DFT results

Sr2MgTeO6 (001) (#12) by r²SCAN+rVV10 -> γ_surf 1.62 J/m2
Hf2Mn3Ir (10-17) (#166) by r2SCAN -> γ_surf 2.41 J/m2
ordered Ga2TeSe3.875S0.125 (001) (#8) by r2SCAN -> γ_surf 0.23 J/m2
Ca3GeSi2O9 (P-1), (001) surface by r2SCAN -> γ_surf 0.77 J/m2
Hf2TaN4 (Fd-3m), (111) surface by r2SCAN -> γ_surf 1.89 J/m2
Ru16Si15Sb (Fm-3m), (110) surface by r2SCAN -> γ_surf 1.42 J/m2
Sr2Ru3O10 (110) (#12) by r²SCAN+rVV10 -> γ_surf 0.82 J/m2
KHC5O4S2 (P21/c), (011) surface by r2SCAN -> γ_surf 0.14 J/m2
Cr2B (011) (#70) by r2SCAN -> γ_surf 3.09 J/m2
ZrNi4Ge2 (221) (#136), no spin by r2SCAN -> γ_surf 1.85 J/m2
GdCu4Au (100) (#216) by r2SCAN -> γ_surf 1.53 J/m2
BaHoAgTe3 (010) (#63) by r2SCAN -> γ_surf 0.47 J/m2
Hf15VO32 (P1), (01-2) surface by r2SCAN -> γ_surf 1.38 J/m2
PbZrO4 (P2/c), (110) surface by r2SCAN -> γ_surf 1.16 J/m2
ThPt2Zn4 (I4/mmm), (321) surface by r2SCAN -> γ_surf 1.05 J/m2
Ti3Mo3B4 (031) (#38) by r2SCAN -> γ_surf 3.27 J/m2
K6PdSn2 (10-11) (#166) by r2SCAN -> γ_surf 0.22 J/m2
Ta4W5 (I4/mmm), (301) surface by r2SCAN -> γ_surf 3.12 J/m2
In2AsSe (101) (#123) by r2SCAN -> γ_surf 0.39 J/m2
AgAuO2 (P21/c), (111) surface by r2SCAN -> γ_surf 0.96 J/m2
LaGaTeO6 (P-31c), (10-10) surface by r2SCAN -> γ_surf 1.10 J/m2
YHfAs2 (10-14) (#166) by r2SCAN -> γ_surf 0.75 J/m2
ZrAl2 (210) (#227) by r2SCAN -> γ_surf 1.88 J/m2
La2SbI2 (0001) (#166) by r²SCAN+rVV10 -> γ_surf 0.10 J/m2
Zr8C4O3 (010) (#12) by r2SCAN -> γ_surf 1.63 J/m2
Sc3Bi2S (010) (#71) by r2SCAN -> γ_surf 0.45 J/m2
ordered VW0.5Mo0.5 (210) (#216) by r2SCAN -> γ_surf 3.32 J/m2
BiMg2O4 (331) (#227) by r2SCAN -> γ_surf 1.07 J/m2
HoNbO4 (010) (#15) by r2SCAN -> γ_surf 0.84 J/m2
ZrAuGa2 (110) (#123) by r2SCAN -> γ_surf 1.46 J/m2
CuMg2InTe4 (101) (#121) by r²SCAN+rVV10 -> γ_surf 0.54 J/m2
CeRh2As2 (101) (#129) by r2SCAN -> γ_surf 1.01 J/m2